DFT (PBEsol) predicts that ScBi2FeO6 in R3 (-2.4% biaxial strain in the (0001) plane) has a calculated band gap of 0.70 eV.
r2SCAN meta-GGA predicts that Nb2Ta3 in I4/mmm has a calculated band gap of 0.00 eV.
r2SCAN meta-GGA predicts that Al4PAs3 in Pmm2 ((001) in-plane biaxial strain of -2.4%, no out-of-plane cell relaxation) has a calculated band gap of 1.47 eV.
r2SCAN+rVV10 gives an isolated sheet of ZrPb3S8 (zirconium lead sulfide) a calculated band gap of 0.22 eV.
PBE+D3 predicts that MgPbO2 (magnesium lead oxide) in P4/nmm (-1.6% strain applied along the [001] axis) has a calculated band gap of 1.81 eV.
HSE06@PBE gives an isolated sheet of CaH4ZnO4 (biaxial in-plane strain ε = -1%) a calculated band gap of 4.69 eV.
DFT (PBEsol) predicts that cristobalite-type boron arsenate in I-4 has a calculated band gap of 4.36 eV.
DFT (PBEsol) gives Ga5SbN4As2 in P3m1 a calculated band gap of 0.00 eV.